Within PBEsol, Al2ScYO6 (R3, no. 146) (remark: doubtful: it includes the strain energy of another functional's geometry) is found to have an enthalpy of mixing ΔH_mix from the R3 end members YAl3O6 and YSc3O6 of 59.13 meV atom⁻¹.